DFT results

Q: What does DD-PBE0 on HSE06 geometries give for substitutional N on the C site complexed with a C monovacancy in 4H-SiC (P6_3mc) (4H polytype, charge 0, spin 1/2, on the hexagonal site of C and the quasi-cubic site of C, about Cs symmetry, nucleus: Si with 3 C at 1.88 to 1.92 Å and 1 Si at 2.63 Å, with the most spin, mean of 2 alike) (remark: the isotropic part lacks core polarization)?
A: The isotropic part of the ²⁹Si hyperfine tensor is -208 MHz and the ²⁹Si dipolar hyperfine coupling T (A∥ = a_iso + 2T) is -29.0 MHz.

Q: What does r²SCAN on HSE06 geometries give for the Fe interstitial in beta-Si3N4 (charge -2, spin 1, about Cs symmetry, nucleus: Si with 4 N at 1.80 to 1.82 Å and 1 Fe at 2.42 Å, 2.42 Å from the atom with the most spin) (remark: the isotropic part lacks core polarization)?
A: The isotropic part of the ²⁹Si hyperfine tensor is 35.9 MHz and the ²⁹Si dipolar hyperfine coupling T (A∥ = a_iso + 2T) is 1.47 MHz.